Computed values

intermetallic Ba3Ag5 [Cmcm] | r²SCAN | closest Ag–Ag contact distance 2.80 Å | closest Ba–Ag contact distance 3.45 Å
Al2Cs2Si3O10 [Fdd2] | r²SCAN | closest Si–O contact distance 1.61 Å | closest Al–O contact distance 1.74 Å | closest Cs–O contact distance 3.10 Å
Gd3AlS6 [Cmc21] | r²SCAN | closest Al–S contact distance 2.25 Å | closest Gd–S contact distance 2.70 Å
TaPd5As (tantalum palladium arsenide) [P4/mmm] | r²SCAN | closest Pd–As contact distance 2.55 Å | closest Pd–Pd contact distance 2.77 Å | closest Ta–Pd contact distance 2.77 Å
Tl2CaInBr5 (thallium calcium indium bromide) [Cmc2_1] | r2SCAN+rVV10 | closest Ca–Br contact distance 2.85 Å | closest In–Br contact distance 3.09 Å | closest Tl–Br contact distance 3.19 Å
InPF6 [R-3m] | r²SCAN | closest P–F contact distance 1.62 Å | closest In–F contact distance 3.07 Å
intermetallic Pt12ZnIn3 [P4/mmm] | r²SCAN | closest Pt–Pt contact distance 2.74 Å | closest Pt–Zn contact distance 2.74 Å | closest Pt–In contact distance 2.82 Å
SrNiIrSi2 (strontium nickel iridium silicide) [I-4m2] | r²SCAN | closest Ir–Si contact distance 2.36 Å | closest Ni–Si contact distance 2.36 Å | closest Sr–Si contact distance 3.20 Å
Y2IrCu3Ge4 (yttrium iridium copper germanide) [P-4m2] | r²SCAN | closest Cu–Ge contact distance 2.34 Å | closest Ir–Ge contact distance 2.46 Å | closest Y–Ge contact distance 3.13 Å
Ca6As2PS [P21/c] | r2SCAN+rVV10 | closest Ca–P contact distance 2.76 Å | closest Ca–S contact distance 2.77 Å | closest Ca–As contact distance 2.96 Å
Ac2PuTe3 [Immm] | r2SCAN+rVV10 | closest Pu–Te contact distance 3.19 Å | closest Ac–Te contact distance 3.29 Å
PtGaS (platinum gallium sulfide) [P2_1] | r²SCAN | closest Pt–S contact distance 2.36 Å | closest Ga–S contact distance 2.37 Å
CuGaAl4Se8 (copper gallium aluminum selenide) [P-42m] | r²SCAN | closest Al–Se contact distance 2.37 Å | closest Cu–Se contact distance 2.42 Å | closest Ga–Se contact distance 2.43 Å
K3Ce3PuO8 [R-3m] | r2SCAN+U | closest Pu–O contact distance 2.26 Å | closest Ce–O contact distance 2.41 Å | closest K–O contact distance 2.86 Å
intermetallic HfAuGa2 [P4/mmm] | r²SCAN | closest Au–Ga contact distance 2.87 Å | closest Hf–Ga contact distance 2.87 Å
La2Au3Al4Ge (lanthanum gold aluminum germanide) [P-4m2] | r²SCAN | closest Au–Al contact distance 2.50 Å | closest Al–Ge contact distance 2.62 Å | closest La–Al contact distance 3.37 Å